Calculated properties

* MoZn7 (space group Fm-3m), F_i: r2SCAN net spin moment change of the simulation cell after inserting one fluorine atom 0.00 Bohr magnetons
* GdScO2 (space group R-3m), F_i: r2SCAN net spin moment change of the simulation cell after inserting one fluorine atom 1 Bohr magnetons